First-principles data

ωB97M-V//ωB97X-D3(BJ) predicts that gaseous InBr3(NCMe) (name: (acetonitrile)tribromoindium) has a In 5s share of the extra electron's orbital in the fragmented anion of 37 %, a Br 4p share of the extra electron's orbital in the fragmented anion of 36 %, a In 5p share of the extra electron's orbital in the fragmented anion of 21 %, a share of the extra electron's orbital in the fragmented anion that lies outside the free atoms' occupied shells of 6 % and a root-mean-square radius of the extra electron's orbital in the fragmented anion of 2.3 Å.